HSE06 ΔSCF predicts that an O atom (bonded to 2 Al at 1.82 to 1.90 Å and 1 Ga at 1.90 Å; 1.0 Å into the amorphous Al2O3 from the interface at the Ga face (0001) of GaN) in a stack of Al2O3 on GaN(0001) (remark: atoms' shifts narrowly missed their lab check; one small model of the interface; the glass has partly ordered) has a core-level O 1s binding-energy shift (relative to the mean line inside the amorphous Al2O3) of -0.49 eV.

ωB97M-V/SMD//B3LYP-D4 with no outer waters predicts that the water-solvated [Ti(NH3)(OH)4] complex (singlet trigonal-bipyramidal complex) has a Wiberg bond order from Ti to ammonia of 0.30, a lowest Wiberg bond order from Ti to hydroxide of 0.83 and a highest Wiberg bond order from Ti to hydroxide of 0.94.

r²SCAN+rVV10 gives the reaction HF(g) → HF(surface, split or whole) on hydroxylated MgO(111) with 13.1 bridging OH/nm², plus 1.1 adsorbed HF/nm² (in-plane supercell area: 0.92 nm2) (remark: not checked against measurements; a rebuilt layer, which a real surface needn't reach) a mean reaction energy (from zero up to this coverage) of -1.55 eV.

HSE06 on r²SCAN geometries gives an O atom (bonded to 3 In; 3.07 Å from the defect) at an O vacancy holding two H (charge 0; as two H on metals; the missing O was bonded to 2 Ga and 1 Zn; nearest metals Ga at 1.7 Å, Ga at 1.9 Å, Zn at 3.4 Å, In at 3.9 Å and Ga at 4.1 Å) in InGaZnO4 (amorphous, low density, 5.24 g/cm³) (remark: such values missed their lab check; a learned potential made the glass) a quadrupole coupling C_Q of ¹⁷O of 4.60 MHz.

transition-state theory on r²SCAN+rVV10 gives HfI4 adsorbed on a full inhibitor layer of aniline (bound by aniline + OH* → C6H6N* + H2O; 4.2 per nm²), less one molecule per cell, on a-HfO2 slab with 6.7 surface OH per nm² (1.19 nm² periodic slab model) (remark: not checked against measurements; one patch of a glass that a learned potential made; with estimated vibrations) a Arrhenius activation energy of molecular desorption (250 °C) of 0.58 eV, a log10 of the prefactor of molecular desorption in s⁻¹ (250 °C) of 17.8, a log10 of the rate constant of molecular desorption in s⁻¹ (150 °C) of 10.9, a log10 of the rate constant of molecular desorption in s⁻¹ (250 °C) of 12.2 and a log10 of the rate constant of molecular desorption in s⁻¹ (350 °C) of 13.1.

RPBE gives the Al-vacancy pair (Al(Ta)–V(Ta)) in bcc elemental tantalum (lowest-energy state along the hop path) (remark: a rival form or path lies close; the same calculation in PBEsol missed its lab check) a lowest principal value of the elastic dipole (positive if it expands the crystal) of -13.2 eV, a middle principal value of the elastic dipole (positive if it expands the crystal) of -13.2 eV and a highest principal value of the elastic dipole (positive if it expands the crystal) of -11.7 eV.

r²SCAN+rVV10 predicts that La:Hf0.5Zr0.5O2 in the antipolar Pbca phase, 12.5 cation% La, with compensating V_O on 3.12% of O sites (0 GPa, Hf14Zr14La4O62 quasirandom supercell, single configuration) has an effective coordination number of O of 3.2 and a mean bond length of O of 2.147 Å.

r²SCAN-D4/SMD//B3LYP-D4 predicts that aqueous F⁻ attack on cluster-modeled low-k organosilicate (SiF3-CH3) with Si-C bond rupture (plus 3 explicit H2O, etchant conc. 1 M, proceeding associatively on a path other than the lowest found) (remark: this method missed its lab check; rough, as a constrained structure stands in for a saddle) has a Gibbs energy barrier at 25 °C (largest rise from the reactants or any minimum reached first) of 113.5 kJ/mol.

RPBE ΔSCF on r²SCAN+rVV10 geometries gives a Cl atom (bonded to 3 Mo of the surface) of reacted SiMe3Cl (split into C3H9Si (on Mo) and Cl (on Mo)) on clean (110) surface of molybdenum (adsorption density 0.89 nm⁻²) (remark: not checked against measurements; other products may be lower) a core-level Cl 2p3/2 binding-energy shift (relative to Cl bonded to Si in gaseous SiMe3Cl, after adding the adsorbate-free surface's work function) of -1.36 eV.

r²SCAN predicts that a substitutional P impurity at the Ga site (P(Ga)) in gallium monoarsenide (charge 0, atom: Ga with 4 As at 2.42 to 2.48 Å, 3.9 Å from the defect) (remark: metastable, as the same atoms form a lower defect) has a Bader charge of Ga (ground state) of 0.65 e and a change in the Bader charge of Ga (from the perfect crystal) of -0.02 e.

a mean-field microkinetic model on rev-vdW-DF2 (worse than guessing on published processes) predicts that the Rh(C2H4)2(acac)/CH3OH thermal ALD process for Rh on Rh(211) (doses: 10 Pa for 2 s then 100 Pa for 10 s, with 5 s purges, acac: acetylacetonate) (remark: this model missed its lab check; every site acts as a step edge in the model; the model has no sink for the precursor's carbon, so any that stays limits growth; saturation is unsure, as dense layers rebuild the surface; no growth of Rh, with solid C favoured; that may be false, as this functional puts deposition too far uphill) has a net Rh growth per cycle (100 °C) of 0.00 atoms/nm², a net Rh growth per cycle (200 °C) of 0.00 atoms/nm², a net Rh growth per cycle (300 °C) of 0.00 atoms/nm² and a net Rh growth per cycle (400 °C) of 0.00 atoms/nm².

r²SCAN+SOC predicts that Ag2GeLi (Fm-3m) (remark: not checked against measurements; the phonons aren't converged) has an electron-phonon coupling constant λ of 0.546, a transport electron-phonon coupling constant λ_tr of 0.544 and a logarithmic average phonon energy ω_log of 7.50 meV.